We ran HSE06 on a neutral Pd antisite on the Al site (next to 6 Al, 2 Pd and 6 Ru) in orthorhombic Al$_{4}$PdRu$_{3}$ (Pmmm) (32-atom supercell) and found that its D(E) averaged from about 0.4 eV below to about 0.4 eV above E$_{F}$ is 0.286 states/eV per atom.
When a neutral C interstitial in Mg5Y (R32) (24-atom cell) is calculated with PBEsol, the D(E) averaged from about 0.4 eV below to about 0.4 eV above E$_{F}$ is 0.589 states/eV per atom.
When As incorporated on the Te sublattice in 1T-SiTe$_{2}$ (P$\bar{3}$m1) (1/36 substitution) is calculated with r2SCAN+rVV10 (remark: doubtful), the D(E) averaged from about 0.4 eV below to about 0.4 eV above E$_{F}$ is 0.357 states/eV per atom.
We ran r²SCAN on a neutral La antisite on the Al site (5-fold site) in tetragonal Al$_{3}$Pt$_{4}$La$_{2}$Si (P$\bar{4}$m2) (30-atom supercell) and found that its D(E) averaged from about 0.4 eV below to about 0.4 eV above E$_{F}$ is 0.507 states/eV per atom.
When B incorporated on the N sublattice in cubic ZnNi$_{3}$N (Pm$\bar{3}$m) (1/8 substitution) is calculated with PBEsol, the D(E) averaged from about 0.4 eV below to about 0.4 eV above E$_{F}$ is 0.713 states/eV per atom.
We ran HSE06 on Cr incorporated on the Fe sublattice in tetragonal NiFeCaSi$_{2}$ (I$\bar{4}$m2) (1/5 substitution) and found that its D(E) averaged from about 0.4 eV below to about 0.4 eV above E$_{F}$ is 0.343 states/eV per atom, its spin polarization near the Fermi level is 12.46 %, its net magnetic moment of the simulation cell (spin only) is 14.18 Bohr magnetons and its largest single-site spin moment (m$_{max}$) is 3.333 Bohr magnetons.
We ran r2SCAN+rVV10 on Au incorporated on the Ni sublattice (3-fold site) in monoclinic Ni$_{3}$NbTi$_{4}$Ge$_{4}$ (Pm) (1/6 substitution) and found that its D(E) averaged from about 0.4 eV below to about 0.4 eV above E$_{F}$ is 0.645 states/eV per atom.
We ran r2SCAN+SOC on tetragonal Mg$_{2}$Sr$_{2}$SiGe (P4mm) and found that its D(E) averaged from about 0.4 eV below to about 0.4 eV above E$_{F}$ is 0.081 states/eV per atom.
We ran r2SCAN+SOC on MoPt2Si3 (Pmc21) and found that its D(E) averaged from about 0.4 eV below to about 0.4 eV above E$_{F}$ is 0.200 states/eV per atom.
When Co incorporated on the Cr sublattice in tetragonal Cu$_{2}$Ni$_{5}$Cr (I4/mmm) (1/4 substitution) is calculated with r2SCAN+rVV10, the D(E) averaged from about 0.4 eV below to about 0.4 eV above E$_{F}$ is 0.924 states/eV per atom, the spin polarization near the Fermi level is -20.67 %, the net magnetic moment of the simulation cell (spin only) is 19.57 Bohr magnetons and the largest single-site spin moment (m$_{max}$) is 2.465 Bohr magnetons.
When a neutral Pt antisite on the Te site in monoclinic PtSeTe (P2$_{1}$/m) (24-atom supercell) is calculated with r²SCAN, the D(E) averaged from about 0.4 eV below to about 0.4 eV above E$_{F}$ is 0.281 states/eV per atom.
When Zr incorporated on the Ti sublattice in tetragonal Ti$_{2}$Te (I4/mmm) (1/18 substitution) is calculated with HSE06, the D(E) averaged from about 0.4 eV below to about 0.4 eV above E$_{F}$ is 0.545 states/eV per atom.
When D019 InTi$_{3}$ is calculated with OFR2, the D(E) averaged from about 0.4 eV below to about 0.4 eV above E$_{F}$ is 1.220 states/eV per atom.
When monoclinic Zr$_{6}$ScHfSb$_{4}$P$_{4}$ (Cm) is calculated with r2SCAN+SOC, the D(E) averaged from about 0.4 eV below to about 0.4 eV above E$_{F}$ is 0.368 states/eV per atom.
When hexagonal SnNiNb (P6$_{3}$/mmc) is calculated with HSE06, the D(E) averaged from about 0.4 eV below to about 0.4 eV above E$_{F}$ is 0.463 states/eV per atom.
When a neutral Ta monovacancy in hexagonal WTaSe$_{3}$Te (P$\bar{6}$m2) (36-atom supercell) is calculated with TM, the D(E) averaged from about 0.4 eV below to about 0.4 eV above E$_{F}$ is 0.347 states/eV per atom.